monoclinic LaSCl (space group P2_1/c, #14) by r2SCAN+rVV10 -> mass density 4.01 g/cc, energy above the convex hull of competing phases 11 meV atom⁻¹, E_coh per atom 5.55 eV/atom [expt.: LaSCl (orthorhombic, α-CeSI type, Pbca): density = 4.16 g/cm³ (X-ray density, X-ray powder diffraction)]
Sc3B5Sb (space group Cmcm) by r2SCAN -> mass density 4.50 g/cc, energy above the convex hull of competing phases 94 meV atom⁻¹, E_coh per atom 5.85 eV/atom, electronic density of states at the Fermi level N(E_F) 0.32 per eV per atom